Calculated properties

BaBiBO4 (barium bismuth oxyborate) in C2/m; SevenNet-l3i5 (machine-learned potential); shear modulus (Hill average): 19.67 GPa; Young's modulus (Hill average): 50.71 GPa; Poisson's ratio (Hill average): 0.289; longitudinal speed of sound in a polycrystal: 3.287 km/s; transverse speed of sound in a polycrystal: 1.792 km/s; elastic Debye temperature: 234.7 K
ScTaO4 (scandium tantalate) in Cmmm; HISS; bulk modulus: 220 GPa
MgCd2C3N6 in C2/m; HSE; calculated band gap: 3.5 eV
Mg3Zn3S4Te2 in P3m1; PET-OMat-S (machine-learned potential); formation energy: -0.8 eV/atom
Ca2PdAuP2 in P-6m2; MS1; formation energy: -1.0 eV/atom
Ni5Au in P4/mmm; HSE (remark: doubtful: the run may have ended in a false, metastable or unconverged electronic or spin state); density of states within about 0.2 eV of the Fermi level: 0.358 states/eV per atom; spin polarisation near the Fermi level: -40.35 %
Au (gold), +1.5% [111] uniaxial strain; r²SCAN (remark: doubtful: the k-mesh, or the interpolation on it, may be too coarse); energy relative to the unstrained cell: -0.219 meV/atom; uniaxial stress, positive in tension: 0.504 GPa
SrHfIr2Al in I-4m2; r²SCAN; resistivity times mean free path, ρλ (along c): 15.69 10⁻¹⁶ Ω m²